First-principles data

formula  symmetry  theory  magnetic moment [μ_B/atom]
In2SbSe  I41/amd  r2SCAN+rVV10  0.0
BaSrHfZrO$_{6}$  No. 216  HSE06  0.0
CaCo$_{2}$As$_{2}$  No. 139  r2SCAN+rVV10  0.3
Cu$_{2}$CdGeSe$_{2}$S$_{2}$  No. 5  HSE06  0.0
L10 CuAu  No. 123  r2SCAN+rVV10  0.0
In$_{4}$GeAs$_{2}$Te  No. 121  r2SCAN+rVV10  0.0
La$_{2}$ZnNiO$_{6}$  No. 148  r2SCAN  0.0
SnGeS$_{3}$  No. 14  HSE06+D3  0.0